| Crystal | Symmetry | Functional | Ionization energy [eV] |
|---|---|---|---|
| Sr2SiB2O7 (201) | P-42_1m | r²SCAN | 5.9 |